First-principles data

r²SCAN+rVV10 predicts that the reaction [C6H6N]* + HfCpCl3 → Cl* + [C6H6N]Hf(C5H5)Cl2 (HfCpCl3 = trichloro(cyclopentadienyl)hafnium) at a full inhibitor layer of aniline (bound by aniline + OH* → C6H6N* + H2O; 4.2 per nm²) on a-HfO2 (6.7 OH/nm²) (1.19 nm² cell) (remark: one patch of a glass that a learned potential made) has a min of the two reacting Hf-N distances at the TS of 2.26 Å, a longer active Hf-N distance in the transition state of 3.13 Å, a min of the two reacting Cl-Hf distances at the TS of 2.62 Å and a longer active Cl-Hf distance in the transition state of 2.76 Å.